DFT-r2SCAN gives Al2Ir3Mg in P4/mmm an Im ε_inter at ħω = 0.5 eV of 27, an Im ε_inter at ħω = 0.75 eV of 18, an Im ε_inter at ħω = 1 eV of 8.9, an Im ε_inter at ħω = 1.25 eV of 7.7, an Im ε_inter at ħω = 1.5 eV of 9.3 and an Im ε_inter at ħω = 2 eV of 13.

DFT-r2SCAN predicts that Au2Th3Si4 in C2/m has an Im ε_inter at ħω = 3 eV of 14 and an Im ε_inter at ħω = 5 eV of 9.3.

r²SCAN+rVV10 gives SnInSr2N in P21/m an Im ε_inter at ħω = 3 eV of 11 and an Im ε_inter at ħω = 5 eV of 5.0.

DFT-r2SCAN gives Pd8Ti2Y in C2/m an Im ε_inter at ħω = 0.5 eV of 65, an Im ε_inter at ħω = 0.75 eV of 43, an Im ε_inter at ħω = 1 eV of 34, an Im ε_inter at ħω = 1.25 eV of 27, an Im ε_inter at ħω = 1.5 eV of 24 and an Im ε_inter at ħω = 2 eV of 24.